TaNbAu (space group P4/nmm); r2SCAN+SOC (remark: doubtful: it includes the strain energy of another functional's geometry); formation energy referenced to the P4/nmm phases of Nb2Au and Ta2Au: 3.880 meV atom⁻¹